DFT results

H interstitial in low-density amorphous InGaZnO4 (4.75 g/cm³), realization no. 6 of the 168-atom cell
functional: HISS + transition-state theory with r2SCAN prefactors
remark: a learned potential made the glass; the activation energy is too high, to judge by measurements
log10 D_eff [cm²/s] (T = 100 °C, E_F = CBM, trapping at q = -1): -23.4
log10 D_eff [cm²/s] (T = 200 °C, E_F = CBM, trapping at q = -1): -18.8
log10 D_eff [cm²/s] (T = 300 °C, E_F = CBM, trapping at q = -1): -15.8
log10 D_eff [cm²/s] (T = 400 °C, E_F = CBM, trapping at q = -1): -13.8